compound  case  theory  remark  result
Mo(110)/w-Al0.67Sc0.33N(0001)/Mo(110) capacitor in short circuit  8 cation planes thick, ordered alloy with zigzag chains of the rarer cation, bcc Mo strained to fit the film, abrupt single-domain model, with 1/3 H added for each outermost cation at its top interface, polarized away from the top interface  PBEsol on r2SCAN+rVV10 geometries  not checked against measurements  electric field across the film thickness (negative when opposing the polarisation) 1.7 MV/cm
MFM capacitor at V = 0 (film: Pca21 HfO2 (001), both electrodes: Zr (0001))  8 cation planes thick, hcp Zr strained to fit the film, abrupt single-domain model, polarization counted from cubic fluorite  TASK on r2SCAN+rVV10 geometries  not checked against measurements; the electrode is strained by up to 7.1%; an electrode reconstructed  electric field across the film thickness (negative when opposing the polarisation) 1.0 MV/cm
(0001)-oriented wurtzite ZnO between short-circuited tantalum-terminated TaC(111) electrodes  8 cation planes thick, rock-salt TaC strained to fit the film, single domain  RPBE on r2SCAN+rVV10 geometries  not checked against measurements; an interface reacted; sensitive to the k-mesh; carriers spilled into the film in r2SCAN+rVV10, so barriers and fields reflect a pinned band edge, not the interface  electric field across the film thickness (negative when opposing the polarisation) 4.8 MV/cm
ferroelectric o-phase (Pca21) ZrO2 (001) layer between two grounded Ti-terminated TiC (111) contacts  8 cation planes thick, rock-salt TiC strained to fit the film, abrupt single-domain model, polarization counted from cubic fluorite  RPBE on r2SCAN+rVV10 geometries  not checked against measurements; the film became distorted at an interface  electric field across the film thickness (negative when opposing the polarisation) -0.7 MV/cm
MFM capacitor at V = 0 (film: Pca21 ZrO2 (001), both electrodes: W (110))  8 cation planes thick, bcc W strained to fit the film, abrupt single-domain model, polarization counted from cubic fluorite, with 1/2 O added for each outermost cation at its top interface, polarized away from the top interface  r2SCAN+rVV10  not checked against measurements  electric field across the film thickness (negative when opposing the polarisation) 2.3 MV/cm
Pd(111)/w-Ga0.67Sc0.33N(0001)/Pd(111) capacitor in short circuit  8 cation planes thick, ordered alloy with zigzag chains of the rarer cation, fcc Pd strained to fit the film, abrupt single-domain model  r2SCAN+rVV10  not checked against measurements  electric field across the film thickness (negative when opposing the polarisation) -0.9 MV/cm
MFM capacitor at V = 0 (film: Pca21 Hf0.5Zr0.5O2 (001), both electrodes: Mo (110))  8 cation planes thick, ordered alloy, bcc Mo strained to fit the film, abrupt single-domain model, polarization counted from cubic fluorite, with Hf in place of all the outermost cations at its top interface, polarized away from the top interface  PBEsol on r2SCAN+rVV10 geometries  not checked against measurements  electric field across the film thickness (negative when opposing the polarisation) 0.5 MV/cm
ferroelectric o-phase (Pca21) Hf0.5Zr0.5O2 (001) layer between two grounded Ti-terminated TiN (111) contacts  8 cation planes thick, ordered alloy, rock-salt TiN strained to fit the film, abrupt single-domain model, polarization counted from cubic fluorite, with 1/2 O added for each outermost cation at its top interface, polarized toward the top interface  TASK on r2SCAN+rVV10 geometries  not checked against measurements  electric field across the film thickness (negative when opposing the polarisation) -3.1 MV/cm
a shorted capacitor of tetragonal (P4mm) PbZr0.5Ti0.5O3 (001) between VN(001) electrodes  17 cation planes thick, ending in PbO, ordered alloy, rock-salt VN strained to fit the film, abrupt single-domain model  r2SCAN+rVV10  not checked against measurements; carriers spilled into the film in r2SCAN+rVV10, so barriers and fields reflect a pinned band edge, not the interface  electric field across the film thickness (negative when opposing the polarisation) 2.2 MV/cm
short-circuited capacitor of (001)-oriented monoclinic ZrO2 (space group P21/c) with (110)-oriented iridium electrodes  8 cation planes thick, clamped to the polar phase's lattice, twofold axis a along the polar phase's long axis, fcc Ir strained to fit the film, abrupt single-domain model  LDA on r2SCAN+rVV10 geometries  not checked against measurements  magnitude of the film's internal electric field along the surface normal 0.0 MV/cm
shorted Pt(111)/w-Al0.67Sc0.33N(0001)/W(110) stack, listed bottom/film/top  8 cation planes thick, ordered alloy with zigzag chains of the rarer cation, fcc Pt and bcc W strained to fit the film, abrupt single-domain model, polarized away from the top interface  PBEsol on r2SCAN+rVV10 geometries  not checked against measurements; an electrode reconstructed  electric field across the film thickness (negative when opposing the polarisation) 6.3 MV/cm
FE Hf0.5Zr0.5O2(001) (Pca2_1) between Si-terminated CoSi2(001) plates with no voltage across them  8 cation planes thick, ordered alloy, fluorite-type CoSi2 strained to fit the film, abrupt single-domain model, polarization counted from cubic fluorite, with 1 O added for each outermost cation at its top interface, polarized toward the top interface  LDA on r2SCAN+rVV10 geometries  not checked against measurements; the electrode is strained by up to 5.1%; an electrode reconstructed  electric field across the film thickness (negative when opposing the polarisation) -1.5 MV/cm